{"compound": "Ti₂N", "space_group": "P4₂/mnm, #136", "system": "migration of the phosphorus interstitial, resting state: P_N + kicked-out N", "method": "DFT-r2SCAN", "remark": "not checked against measurements; the lowest interstitial has a host atom off its site, which may take a high barrier to reach; in the undisturbed crystal it would dissolve less, bind to vacancies more strongly and perhaps move faster; a lower path may have been missed; reaching this path from the most stable site may cost more", "activation barrier for 3D migration neglecting zero-point vibrational energy [eV]": 2.84, "zero-point-corrected energy barrier to three-dimensional migration [eV]": 2.82}
{"compound": "TiSi₂", "space_group": "Cmcm, #63", "system": "migration of the chlorine interstitial, via a kick-out step in which Cl replaces a lattice Si atom", "method": "DFT-r2SCAN", "remark": "not checked against measurements; one hop wasn't confirmed by a DFT saddle, so a barrier may be higher; reaching this path from the most stable site may cost more", "activation barrier for 3D migration neglecting zero-point vibrational energy [eV]": 1.45, "zero-point-corrected energy barrier to three-dimensional migration [eV]": 1.42}